GGA-PBE gives Hf2WO7 (space group P-3, #147) an average volume per atom of 15.2 A^3/atom.
DD-r²SCANH with spin-orbit coupling gives β-Ge3N4 a DD-r2SCANH minimum direct gap minus fundamental gap of 0.00 eV.
r²SCAN gives Ni2MnRhO6 (space group R3, #146) a calculated VBM–CBM gap of 0.00 eV.
r²SCAN predicts that Li5NiSb2 (space group Pmmn, #59) has an average volume per atom of 18.3 A^3/atom.
r²SCAN+rVV10 gives CaMg2As2 (space group P-3m1, #164) a mass density of 3.43 g cm⁻³, an energy relative to competing phases of -112 meV per atom and a cohesive energy per atom of 3.53 eV per atom. Experimentally, it has a density of 3.4 g/cm³ (Al2CaSi2 type, X-ray density).
r²SCAN+U predicts that CoTiO3 (space group R3c, #161) has an energy by which the lowest altermagnetic ordering is favored over its best non-AM competitor of 3.7 meV per magnetic atom.
r²SCAN gives LaCuO3 (space group R-3c, #167) a maximum atomic magnetic moment μ_max of 0.71 μB, a volume magnetization μ0M of 0.00 T and a FM stabilisation energy against the most favourable competing order of -89.8 meV per magnetic atom.
GGA-PBE gives Ba2PdO3 (space group Immm, #71) a mass density of 6.65 g cm⁻³, an energy relative to competing phases of -55 meV per atom, a cohesive energy per atom of 4.78 eV per atom and a Fermi-level density of states of 0.13 per eV per atom.